Calculated properties

Cr₅Ta (P6/mmm, hexagonal) was studied in PET-OMat-S (machine-learned potential), where its lowest q = 0 optical phonon frequency ν_opt (minus sign if imaginary) equals 90.71 cm-1.
CsRb2Na3Sb2 (R-3m) was studied in PBEsol, where its lowest q = 0 optical phonon frequency ν_opt (minus sign if imaginary) equals -29.62 cm-1.
AgCd₂AlTe₄ (I4̄2m, tetragonal) ((001) plane strained biaxially by +1.5%) was studied in PET-OMAD-S (machine-learned potential), where its lowest q = 0 optical phonon frequency ν_opt (minus sign if imaginary) equals 37.33 cm-1.
Within rVV10, Sn₂SiS₂Se₄ (P3m1, trigonal) is found to have a lowest q = 0 optical phonon frequency ν_opt (minus sign if imaginary) of 20.22 cm-1.
Within PBEsol, CaAuAs (P6̄m2, hexagonal) is found to have a lowest q = 0 optical phonon frequency ν_opt (minus sign if imaginary) of 21.25 cm-1.
Within r2SCAN+D3(BJ), PtZnC₄N₄ (P4₂/mcm, tetragonal) is found to have a lowest q = 0 optical phonon frequency ν_opt (minus sign if imaginary) of 35.18 cm-1, a mean electronic dielectric constant ε∞ of 2.708, a static refractive index n(0) averaged over directions of 1.646 and a birefringence n∥ − n⊥ relative to the optic axis of 0.149.
Within PBEsol, AgAcPH (P4/nmm, tetragonal) (under +2.4% shear between [100] and [001]) is found to have a lowest q = 0 optical phonon frequency ν_opt (minus sign if imaginary) of 74.36 cm-1.
MgPt₂Ga (I4/mmm, tetragonal) was studied in PET-OMat-S (machine-learned potential), where its lowest q = 0 optical phonon frequency ν_opt (minus sign if imaginary) equals 61.99 cm-1.